optB88-vdW run on Ir2Co5(11-20) slab (No. 166), 3.9 Å film (remark: doubtful: it includes the strain energy of another functional's geometry) finished: surface energy = 2.9 J/m²
HISS run on avogadrite (potassium fluoroborate) (No. 62), (100) surface, 13.0 Å film (remark: doubtful: it includes the strain energy of another functional's geometry) finished: surface energy = 0.2 J/m²
LDA run on Ta2NbO6(001) slab (No. 136), 13.0 Å film (remark: doubtful: it includes the strain energy of another functional's geometry) finished: surface energy = 2.2 J/m²
r2SCAN+D3(BJ) run on In3Al2As4Sb(010) slab (No. 44), 6.4 Å film finished: surface energy = 0.8 J/m²
PET-OMat-S+D3(BJ) (machine-learned potential) run on Sr2UCu2S5(010) slab (No. 12), 5.9 Å film finished: surface energy = 1.1 J/m²
MACE-MPA-0 (machine-learned potential) run on MgHf2Ir3 (P4/mmm), (110) surface, 8.9 Å film finished: surface energy = 1.5 J/m²
r2SCAN run on Ta2Mo3(110) slab (No. 123), 6.7 Å film finished: surface energy = 3.1 J/m²
AM05 run on SrLa4Te5(100) slab (No. 139), 6.8 Å film (remark: doubtful: it includes the strain energy of another functional's geometry) finished: surface energy = 0.7 J/m²
MS0 run on Pd4Au5 (I4/mmm), (110) surface, 12.0 Å film (remark: doubtful: it includes the strain energy of another functional's geometry) finished: surface energy = 1.4 J/m²
PBEsol run on NiAu(100) slab (No. 129), 11.3 Å film finished: surface energy = 1.7 J/m²
HSE06 run on Y3Co2Ni (P4/mmm), (110) surface, 7.0 Å film (remark: doubtful: it includes the strain energy of another functional's geometry) finished: surface energy = 1.4 J/m²
LDA run on Tl2Cu2SnSe4(110) slab (No. 42), 12.0 Å film (remark: doubtful: it includes the strain energy of another functional's geometry) finished: surface energy = 0.2 J/m²